When Ba2InPd4Sb3 (space group P-4m2) is calculated with DFT-r2SCAN, the volume-normalised absorption cross-section of a small spherical particle in water over 400–700 nm is 28 μm²/μm³ and the volume-normalised absorption cross-section of a small spherical particle in water over 700–1350 nm is 7.4 μm²/μm³.
When Ag2Hf3 (space group I4/mmm) is calculated with DFT-r2SCAN, the volume-normalised absorption cross-section of a small spherical particle in water over 400–700 nm is 15 μm²/μm³ and the volume-normalised absorption cross-section of a small spherical particle in water over 700–1350 nm is 6.0 μm²/μm³.
When HfSTi2 (space group Cmcm) is calculated with DFT-r2SCAN, the volume-normalised absorption cross-section of a small spherical particle in water over 400–700 nm is 13 μm²/μm³ and the volume-normalised absorption cross-section of a small spherical particle in water over 700–1350 nm is 4.8 μm²/μm³.
When Au2InY3 (space group P4/mmm) is calculated with DFT-r2SCAN, the volume-normalised absorption cross-section of a small spherical particle in water over 400–700 nm is 19 μm²/μm³ and the volume-normalised absorption cross-section of a small spherical particle in water over 700–1350 nm is 7.3 μm²/μm³.
When Pt3Si4 (space group C2/m) is calculated with DFT-r2SCAN, the volume-normalised absorption cross-section of a small spherical particle in water over 400–700 nm is 20 μm²/μm³ and the volume-normalised absorption cross-section of a small spherical particle in water over 700–1350 nm is 7.0 μm²/μm³.
We ran DFT-r2SCAN on AsCa2Pt2 (space group Immm) and found that its volume-normalised absorption cross-section of a small spherical particle in water over 400–700 nm is 18 μm²/μm³ and its volume-normalised absorption cross-section of a small spherical particle in water over 700–1350 nm is 3.4 μm²/μm³.
We ran DFT-r2SCAN on ScMnCo4 (space group F-43m) and found that its volume-normalised absorption cross-section of a small spherical particle in water over 400–700 nm is 15 μm²/μm³ and its volume-normalised absorption cross-section of a small spherical particle in water over 700–1350 nm is 3.4 μm²/μm³.
We ran DFT-r2SCAN on CuGa3Hf2 (space group R-3m) and found that its volume-normalised absorption cross-section of a small spherical particle in water over 400–700 nm is 12 μm²/μm³ and its volume-normalised absorption cross-section of a small spherical particle in water over 700–1350 nm is 5.3 μm²/μm³.
When InRu4Ti3 (space group R-3m) is calculated with DFT-r2SCAN, the volume-normalised absorption cross-section of a small spherical particle in water over 400–700 nm is 6.8 μm²/μm³ and the volume-normalised absorption cross-section of a small spherical particle in water over 700–1350 nm is 2.2 μm²/μm³.
We ran DFT-r2SCAN on La6PtAg5 (space group Cmmm) and found that its volume-normalised absorption cross-section of a small spherical particle in water over 400–700 nm is 26 μm²/μm³ and its volume-normalised absorption cross-section of a small spherical particle in water over 700–1350 nm is 8.0 μm²/μm³.
When NiPPd (space group P-62m) is calculated with DFT-r2SCAN, the volume-normalised absorption cross-section of a small spherical particle in water over 400–700 nm is 17 μm²/μm³ and the volume-normalised absorption cross-section of a small spherical particle in water over 700–1350 nm is 6.2 μm²/μm³.
We ran DFT-r2SCAN on AgInPtZr (space group F-43m) and found that its volume-normalised absorption cross-section of a small spherical particle in water over 400–700 nm is 12 μm²/μm³ and its volume-normalised absorption cross-section of a small spherical particle in water over 700–1350 nm is 3.6 μm²/μm³.